Calculated properties

Ti2MnTe6, Te-site As (As_{Te}) (next to 2 Mn and 1 Ti) in a sheet, 1 out of 18 | DFT-HSE06 | vacuum work function 5.09 eV
Pd6Au5Ag (P2/m), (001) surface, 20.6 Å film | r²SCAN+SOC | vacuum work function 5.28 eV
Pd2PtGe2 (Cmc21), (010) surface, 20.4 Å film | DFT-r2SCAN | vacuum work function 4.61 eV
Mn2AlO6, film, in (10-10) orientation,, thickness ≈ 8 Å, indices referred to the ordered cell, Zn substituted for the outermost Mn | DFT-HSE06 | vacuum work function 5.82 eV
SrIrO4 (C2/c, monoclinic), (001) surface plane, film 5.1 angstroms in thickness | DFT-PBEsol | vacuum work function 4.88 eV
CaZrIr2Al (I-4m2), (100) surface, 8.4 Å film | DFT (LDA) | vacuum work function 3.27 eV
MnPdS2 (R-3m, rhombohedral), (11-20) surface plane, film 9.3 angstroms in thickness | N12 | vacuum work function 4.72 eV
Zr3Ir (I-42m, tetragonal), (101) surface plane, film 12.5 angstroms in thickness | DFT-r2SCAN | vacuum work function 3.82 eV
Sr2Pd2Ga, film, in (100) orientation,, thickness ≈ 10 Å, indices referred to the ordered cell, Ba substituted for the outermost Sr | DFT-PBEsol | vacuum work function 2.25 eV
nickel disulfide, film, in (100) orientation,, approximately 9 Å thick | HISS | vacuum work function 5.14 eV
V2Pt3S3Se7, neutral Se vacancy (site 6 of 7) in a sheet, 30-atom cell | HSEsol (remark: doubtful: this k-mesh is coarse for a metal) | vacuum work function 5.81 eV
NbAu2Ag, film, in (110) orientation,, t ≈ 8 Å, outermost Ag atoms replaced with Li | DFT-r2SCAN | vacuum work function 4.17 eV
β-niobium subcarbide (P-31m, trigonal), (10-10) surface plane, film 6.2 angstroms in thickness | DFT-PBEsol | vacuum work function 3.68 eV
Co2Pd3 (R-3m, rhombohedral), (10-11) surface plane, film 4.6 angstroms in thickness | DFT-r2SCAN | vacuum work function 4.85 eV
Pd3Au (I4/mmm), (100) surface, 5.9 Å film | DFT-PBEsol | vacuum work function 5.29 eV
YZr4Ru5 (P4/mmm), (110) surface, 6.9 Å film | DFT-PBEsol | vacuum work function 4.29 eV